Computed values

Formula; Symmetry; Case; Method; Remark; Result
HfGe; Fm-3m; (001) surface, 21.5 Å film; r²SCAN; -; "mean distance to the nearest neighbour 2.679 Å; distance between the film's outermost nuclei 19.30 Å; shortest distance between two atoms 2.614 Å"
AuCoS2; P6_3/mmc; (11-20) surface, 6.6 Å thick film; r²SCAN; -; "mean distance to the nearest neighbour 2.199 Å; distance between the film's outermost nuclei 5.056 Å; shortest distance between two atoms 2.126 Å"
Pt; -; (10-10)-oriented film, t ≈ 10 Å, outermost Pt atoms replaced with Rh; GGA-PBEsol; -; "mean distance to the nearest neighbour 2.654 Å; height between the outermost atoms 6.897 Å; distance from a replaced site to the nearest atom of the rest of the film 2.654 Å"
BaGaLiP2; C2/m; (100) surface, 21.6 Å thick film; HSE; -; "mean distance to the nearest neighbour 2.549 Å; distance between the film's outermost nuclei 20.22 Å; shortest distance between two atoms 2.263 Å"
Al4Cu2Fe; R-3m; (0001) surface, 13.2 Å thick film; GGA-PBEsol; -; "mean distance to the nearest neighbour 2.466 Å; distance between the film's outermost nuclei 11.46 Å; shortest distance between two atoms 2.463 Å"
GeMn2O4; Pbam; (010) surface, 4.6 Å thick film; HSE; not the ground state; "mean distance to the nearest neighbour 1.917 Å; distance between the film's outermost nuclei 3.148 Å; shortest distance between two atoms 1.853 Å"
wurtzite BP; -; (10-10) surface, 11.0 Å thick film; r²SCAN; -; "mean distance to the nearest neighbour 1.914 Å; distance between the film's outermost nuclei 9.219 Å; shortest distance between two atoms 1.823 Å"
Al3As3InP; R3m; (11-20) surface, 10.1 Å thick film; HSE; -; "mean distance to the nearest neighbour 2.426 Å; distance between the film's outermost nuclei 8.746 Å; shortest distance between two atoms 2.320 Å"
MgNi2Cu3; R-3m; (0001) surface, 6.3 Å film; r²SCAN; -; "mean distance to the nearest neighbour 2.469 Å; distance between the film's outermost nuclei 4.791 Å; shortest distance between two atoms 2.444 Å"
GeNbTa; Pnma; (001) surface, 12.7 Å thick film; r²SCAN; -; "mean distance to the nearest neighbour 2.626 Å; distance between the film's outermost nuclei 11.05 Å; shortest distance between two atoms 2.598 Å"
VPd3; -; (111) film, about 11 Å thick, with Pt for the outermost Pd; GGA-PBEsol; -; "mean distance to the nearest neighbour 2.626 Å; height between the outermost atoms 8.881 Å; distance from a replaced site to the nearest atom of the rest of the film 2.551 Å"
AlGaZn2Zr2; P-6m2; (11-20) surface, 6.4 Å thick film; r²SCAN; -; "mean distance to the nearest neighbour 2.654 Å; distance between the film's outermost nuclei 4.595 Å; shortest distance between two atoms 2.514 Å"
Mo9W; P4/mmm; (110) surface, 6.6 Å thick film; r²SCAN; -; "mean distance to the nearest neighbour 2.662 Å; distance between the film's outermost nuclei 4.336 Å; shortest distance between two atoms 2.649 Å"
Co4Ni; Immm; (010) surface, 5.2 Å thick film; GGA-PBEsol; -; "mean distance to the nearest neighbour 2.417 Å; distance between the film's outermost nuclei 3.452 Å; shortest distance between two atoms 2.410 Å"
Co2IrRh; I-4m2; (100) surface, 3.6 Å thick film; r²SCAN; -; "mean distance to the nearest neighbour 2.472 Å; distance between the film's outermost nuclei 1.961 Å; shortest distance between two atoms 2.445 Å"
Ag2I4Te; I4/m; (100) surface, 12.0 Å thick film; r²SCAN; -; "mean distance to the nearest neighbour 2.828 Å; distance between the film's outermost nuclei 11.46 Å; shortest distance between two atoms 2.745 Å"
SbSeZr; Immm; (100) surface, 9.4 Å thick film; GGA-PBEsol; -; "mean distance to the nearest neighbour 2.678 Å; distance between the film's outermost nuclei 7.896 Å; shortest distance between two atoms 2.496 Å"
Ta3W3Mo; R3m; (11-20) surface, 9.0 Å film; r²SCAN; -; "mean distance to the nearest neighbour 2.697 Å; distance between the film's outermost nuclei 6.882 Å; shortest distance between two atoms 2.656 Å"
BeTl2SiTe4; I-42m; (100) surface, 12.5 Å film; HSE; -; "mean distance to the nearest neighbour 2.696 Å; distance between the film's outermost nuclei 11.15 Å; shortest distance between two atoms 2.468 Å"
VW3; Fm-3m; (110) surface, 6.6 Å thick film; r²SCAN; -; "mean distance to the nearest neighbour 2.660 Å; distance between the film's outermost nuclei 4.312 Å; shortest distance between two atoms 2.653 Å"
Ta3Ru; Fm-3m; (110) surface, 4.5 Å film; r²SCAN; -; "mean distance to the nearest neighbour 2.607 Å; distance between the film's outermost nuclei 2.437 Å; shortest distance between two atoms 2.562 Å"
AgSScSe2Sr; Cmcm; (110) surface, 11.5 Å thick film; HSE; -; "mean distance to the nearest neighbour 2.607 Å; distance between the film's outermost nuclei 11.73 Å; shortest distance between two atoms 2.464 Å"
CuInSn; R-3m; (11-20) surface, 4.5 Å thick film; r²SCAN; -; "mean distance to the nearest neighbour 2.663 Å; distance between the film's outermost nuclei 2.299 Å; shortest distance between two atoms 2.656 Å"
Ba2CaO6Re; I4/m; (100) surface, 8.8 Å thick film; r²SCAN; -; "mean distance to the nearest neighbour 2.116 Å; distance between the film's outermost nuclei 8.298 Å; shortest distance between two atoms 1.786 Å"